According to DFT (r2SCAN), KYSe₂O₈ [C2/m] has a hull distance of 16 meV atom⁻¹, a cohesion energy of 4.42 eV per atom and a ρ of 3.29 g/cm³.

According to DFT (r2SCAN), ZrCu₂BaS₄ [I222] has a modulus of elasticity in shear of 11.8 GPa, a tensile modulus of 31.8 GPa, a Poisson ratio (ν) of 0.34, a ρ of 4.16 g/cm³, an inverse volume compressibility of 32.2 GPa and an A^U of 3.6.